Calculated properties

Calculations on Hg₂PbI₆ [P1] with a switching path yield an ideal polarisation reversal field of 7.3 MV/cm.
Calculations on MoOF4 [I4] with a switching path (energies and Berry phases in r²SCAN+D4) yield an ideal polarisation reversal field of 24.3 MV/cm.
Calculations on BaSnF4 [P4/nmm] with a symmetry test for polarity (on r²SCAN+rVV10's structure) yield an ideal polarisation reversal field of 0.0 MV/cm.
With a symmetry test for polarity (on r²SCAN's structure), we obtain for GeF₃ [P-1] an ideal polarisation reversal field of 0.0 MV/cm.
With a switching path (energies and Berry phases in r²SCAN+rVV10), we obtain for GaO₂H [R3m] an ideal polarisation reversal field of 7.6 MV/cm.
Calculations on Ge3F8 [C2/m] with a symmetry test for polarity (on r²SCAN's structure) yield an ideal polarisation reversal field of 0.0 MV/cm.
With a symmetry test for polarity (on r²SCAN+rVV10's structure), we obtain for Al(SO4)(OH) [C2/c] an ideal polarisation reversal field of 0.0 MV/cm.
Calculations on NaLiPb2F6 [R3] with a switching path (energies and Berry phases in r²SCAN) yield an ideal polarisation reversal field of 31.3 MV/cm.